Simulation summary

Crystal & System & Functional & Remark & Result \\
\hline
the reaction CHC* → C2* + H* on Ru(0001) precovered with 3.9 CN per nm² & 1.02 nm² cell & harmonic transition-state theory on rev-vdW-DF2 & this method missed its lab check on clean surfaces' barriers & base-10 logarithm of the forward reaction rate constant in s⁻¹ at 200 °C -0.4; base-10 logarithm of the forward reaction rate constant in s⁻¹ at 300 °C 2.1; base-10 logarithm of the forward reaction rate constant in s⁻¹ at 400 °C 3.8; lg(k_rev/s⁻¹) at 300 °C, site-normalised, unit coverages 7.7 \\
the reaction Mo((CH3)3CN)2(N(CH3)2)2* + H* → Mo((CH3)3CN)2(N(CH3)2)* + HN(CH3)2* on Mo(110) & - & harmonic transition-state theory on rev-vdW-DF2 & this method missed its lab check on barriers; only an estimate, as no saddle converged & log10(kf/s⁻¹) at 200 °C, per site at unit coverages -4.2; log10(kf/s⁻¹) at 300 °C, per site at unit coverages -1.1; log10(kf/s⁻¹) at 400 °C, per site at unit coverages 1.1; lg(k_rev/s⁻¹) at 300 °C, site-normalised, unit coverages -3.8 \\